First-principles data

| Crystal | System | Functional | Remark | ΔE relative to the monoclinic phase [meV per formula unit] |
|---|---|---|---|---|
| (Ba, Mo)-codoped t-ZrO₂ (P42/nmc) with dopants on 6.25% and 6.25% of cation sites, respectively | no applied stress, one SQS realization with cell contents Zr₂₈Ba₂Mo₂O₆₄ | DFT-LDA | the same calculation in r2SCAN+rVV10 missed its lab check; the monoclinic phase is strongly distorted | -29.5 |
| antipolar orthorhombic (Pbca) HfO2 with Al on 9.38% of the cation sites and P on 9.38% of the cation sites | stress-free, one quasi-random Hf26Al3P3O64 cell | HSE06 on r2SCAN+rVV10 geometries | not checked against measurements | 198.6 |